DFT results

[optB88-vdW] W₄Mo [C2/m], (110) slab, 8.5 Å thick layer: work function = 4.6 eV
[DFT (PBE)] rock salt zirconium nitride, (001) slab, 9.2 Å thick layer: work function = 2.2 eV; vs experimental value: ZrN (Fm-3m): work function 3.9 eV
[PBEsol+SOC] indium (In) [P6₃/mmc], (0001) slab, 5.4 Å thick layer: work function = 4.1 eV; vs experimental value: In (I4/mmm): work function 4.09 eV (polycrystal, photoelectric effect)
[DFT (PBEsol)] SrBi₃ [Pm3̄m], (111) slab, 14.4 Å thick layer: work function = 3.7 eV
[DFT (r2SCAN)] orthorhombic SRO, (001) slab, 8.3 Å thick layer: work function = 4.6 eV; vs experimental value: SrRuO3 (Pnma): work function 5.3 eV (approximate value)
[DFT (PBEsol)] rock salt indium phosphide [Fm3̄m], (001) slab, 8.2 Å thick layer: work function = 4.9 eV; vs experimental value: InP (zincblende, F-43m): work function 4.65 eV (5e+15 carriers per cm³, 300 K, n-type, photoemission)
[DFT (PBE)] NiFe [P6̄m2], (112̄0) slab, 8.6 Å thick layer: work function = 3.9 eV
[PBE+D3(BJ)] HfTiS2Se2 [Pm], sheet, 2 layers: work function = 5.5 eV
[DFT (PBEsol)] Ni₂GeSi [P2₁], (100) slab, 9.2 Å thick layer: work function = 4.7 eV
[DFT-LDA] C11b molybdenum disilicide, (001) slab, 11.8 Å thick layer: work function = 4.6 eV; vs experimental value: MoSi2 (I4/mmm): work function 4.73 eV
[DFT (PBEsol)] WC-type niobium nitride, (112̄0) slab, 5.8 Å thick layer: work function = 3.7 eV; vs experimental value: NbN (phase not stated): work function 3.92 eV
[DFT-LDA] SiO2, (110) film, about 12 Å thick, with Se for the outermost O: work function = 3.6 eV
[DFT (PBE)] WSTe, Sb substitutional on Te in a sheet, doped with 14.3% antimony (remark: doubtful): work function = 5.5 eV
[PBE+D3(BJ)] vanadium disulfide (VS₂) [P6₃/mmc], 2D sheet, 2-layer stack: work function = 6.0 eV
[DFT (PBEsol)] TiMoCu2 [Pmn21], (100) surface, 6.6 Å film: work function = 4.3 eV
[DFT (PBE)] eta-AuSn₄ [Ccce], (110) slab, 8.7 Å thick layer: work function = 4.1 eV
[DFT (PBE)] manganese aluminum germanide (MnAlGe), thin (001)-oriented layer, thickness ~12 Å, Ga replacing the outermost Al atoms: work function = 4.7 eV
[DFT (PBE)] HfPdSi [Pnma], (001) slab, 15.2 Å thick layer: work function = 3.8 eV
[PBE+D3(BJ)] HfZrTi₂Se₈ [P2/m], 2D sheet, thickness 1 layer: work function = 5.3 eV
[PBEsol+D3] GeSSe [P3m1], 2D sheet, 2-layer stack (remark: doubtful): work function = 5.5 eV
[DFT (PBE)] Ta2NbN3 [P-62m], (10-10) surface, 18.0 Å film: work function = 4.7 eV
[DFT (PBE)] TiNbO4 [Cmmm], (100) surface, 10.0 Å film: work function = 4.7 eV
[DFT (PBEsol)] ZrPtSi [Pnma], (010) slab, 3.9 Å thick layer: work function = 4.4 eV
[DFT (r2SCAN)] HfPtGe₂ [Pmn2₁], (100) slab, 7.6 Å thick layer: work function = 4.4 eV
[DFT (PBE)] Mg₄PdZn [C2/m], (100) slab, 15.1 Å thick layer: work function = 3.2 eV
[DFT (PBE)] W₃Ge₂Si₄ [C2/m], (001) slab, 13.5 Å thick layer: work function = 4.1 eV
[vdW-DF-cx] MnP-type WP [Pnma], (001) surface, 6.2 Å film: work function = 5.0 eV
[DFT (PBEsol)] indium bismuthide (InBi) [P4/nmm], (001) slab, 4.9 Å thick layer: work function = 4.6 eV
[DFT (PBEsol)] Au₃Cd₂ [C2/m], (001) slab, 14.2 Å thick layer: work function = 4.5 eV
[DFT (PBE)] CoNiSi₄ [R3̄m], (112̄0) slab, 7.6 Å thick layer: work function = 4.9 eV
[DFT-LDA] SrMgScCd, thin (110)-oriented layer, thickness ~8 Å, Ba replacing the outermost Sr atoms: work function = 3.0 eV
[DFT (PBE)] HgSiCSe, 2D sheet, +1.5% in-plane biaxial strain (remark: doubtful): work function = 4.2 eV